{"compound": "Cu5Zn2Al", "space_group": "I4/mmm", "system": "(100) surface, 5.6 Å film", "method": "LDA", "workfunction [eV]": 4.40}
{"compound": "Ir6Al2B (iridium aluminum boride)", "space_group": "Fm-3m", "system": "(111) face, 4.5 Å film", "method": "r2SCAN", "workfunction [eV]": 5.46}
{"compound": "intermetallic LaAg5Zn7(100) surface", "space_group": "C2", "system": "4.6 Å film", "method": "LDA", "workfunction [eV]": 4.47}
{"compound": "intermetallic NbW4(110) surface", "space_group": "C2/m", "system": "12.7 Å film", "method": "HSE06", "workfunction [eV]": 4.45}
{"compound": "intermetallic CaPtPdGa5(010) surface", "space_group": "Imm2", "system": "11.0 Å film", "method": "PBEsol", "workfunction [eV]": 4.10}
{"compound": "intermetallic Y2ScIn2(100) surface", "space_group": "P4/mbm", "system": "15.6 Å film", "method": "r2SCAN+D3(BJ)", "workfunction [eV]": 3.42}
{"compound": "intermetallic Au5Ag(10-10) surface", "space_group": "P-62m", "system": "4.3 Å film", "method": "r2SCAN", "remark": "doubtful", "workfunction [eV]": 5.28}
{"compound": "intermetallic MoAl", "system": "(100)-oriented slab, about 8 Å thick", "method": "PBEsol", "workfunction [eV]": 4.18}